- Pt₅S₈Se₂ (P3̄m1, trigonal), under 1.5 GPa: HSE06+D3 calculated minimum direct energy gap 1.321 eV
- Co₅Ga₄Al (P4/mmm, tetragonal): HSE12s+SOC calculated energy gap 0.00 eV
- InGeS₃ (C2/m, monoclinic), under 1.5 GPa: r²SCAN+D3(BJ) lattice parameter a 12.17 angstrom, b 3.607 angstrom, lattice parameter c 9.869 angstrom, ρ 4.346 g/cm^3, mean nearest-neighbour distance 2.303 angstrom, smallest first-neighbour distance of germanium 2.213 angstrom
- IBr₃ (P1̄, triclinic): LDA electron effective mass 0.46 m0
- Cd2HgZnSe4 (Pm): r²SCAN mean atomic volume 27.4 Å³ per atom
- Sc₄PtAuAg₆ (I4mm, tetragonal): PET-OMat-S (machine-learned potential) GH 37.12 GPa, polycrystalline Young's modulus (Hill) 98.54 GPa, elastic stiffness constant C11 173.6 GPa, elastic stiffness constant C12 35.88 GPa, elastic stiffness constant C13 69.52 GPa, elastic stiffness constant C33 160.5 GPa
- NbMo₃Se₇Te (P3m1, trigonal): r²SCAN+D3(BJ) ΔHf -0.74 eV atom⁻¹
- AgAlSiO₄ (I4̄, tetragonal): r²SCAN ρ 3.942 g/cm^3, mean nearest-neighbour distance 1.749 angstrom, lattice parameter a 4.993 angstrom, lattice parameter c 23.01 angstrom, average distance from the Si site to its 4 nearest neighbors 1.628 angstrom
- SnW3Se8 (Imm2): rev-vdW-DF2 mean atomic volume 22.2 Å³ per atom
- W3MoS8 (Imm2): optB86b-vdW mean atomic volume 18.0 Å³ per atom
- Co3PtNi2 (P3m1): MS-PBEl magnetization M 1.18 μB/atom
- GaAlPSb (P3m1, trigonal): GGA-PBEsol bulk modulus B 62 GPa
- Fe₅PtNi₆ (Immm, orthorhombic): GGA-PBEsol mean atomic volume 11.2 Å³ per atom
- Re₅Ag₃ (Cmm2, orthorhombic), lattice fixed to that of Nb₅Ag₃: r²SCAN average DOS within approximately ±0.2 eV of the Fermi level 0.952 states/eV per atom
- PbCdTe₂ (Amm2, orthorhombic): r²SCAN+rVV10 mean atomic volume 32.2 Å³ per atom
- dimercury diiodide (HgI) (P6₃mc, hexagonal), under 0.5 GPa: RPA@r²SCAN enthalpy relative to the I4/mmm phase 386.8 meV atom⁻¹